Calculated properties

When the reaction [C5H7O2]* + Ru(PhEt)(Et-chd) → [C5H7O2]Ru(PhEt)* + Et-chd (Ru(PhEt)(Et-chd) = (1-ethyl-1,4-cyclohexadiene)(ethylbenzene)ruthenium) at a full inhibitor layer of acetylacetone (enol) (bound by Hacac → C5H7O2* + ½ H2; 2.7 per nm²), less one molecule per cell, on clean Cu(111) (1.48 nm² cell, gas at 10 Pa) is calculated with transition-state theory on optB88-vdW//r²SCAN+rVV10 (remark: not checked against measurements; from a constrained structure, not a true saddle; the constraint may raise the top; the true top may be higher; with estimated vibrations), the Arrhenius activation energy of the reaction from the adsorbed state (250 °C) is 1.56 eV, the log10 of the rate constant of the reaction from the adsorbed state in s⁻¹ (250 °C) is 0.9 and the log10 of the reaction probability per collision (250 °C) is -6.1.
We ran transition-state theory on r²SCAN+rVV10 on the reaction MoCl5 → MoCl4* + Cl* at a full inhibitor layer of CF3C2H4SH (bound by CF3C2H4SH → C3H4SF3* + ½ H2; 5.6 per nm²), less one molecule per cell, on bare TiN(100) slab (1.78 nm² cell, gas at 10 Pa) (remark: not checked against measurements; a product has no bond to the surface, and might desorb; with estimated vibrations) and found that its log10 of the reverse rate constant in s⁻¹ (400 °C) is 0.3.